Ba₂Cu₂Cd₂Te₅ (P1, triclinic) (external pressure of 0.5 GPa) was studied in HSE06 hybrid DFT, where its electron effective mass equals 0.36 electron masses.
Pb2YSbO6 (Fm-3m) (on the lattice of Ba2YSbO6) was studied in DFT-LDA, where its electron effective mass equals 0.31 electron masses.
Ba₉Te₂SeC₉ (P6̄2m, hexagonal) was studied in r2SCAN meta-GGA, where its electron effective mass equals 1.24 electron masses.
Within DFT (PBEsol), ZrSi₅N₈ (F4̄3m, cubic) is found to have an electron effective mass of 0.50 electron masses.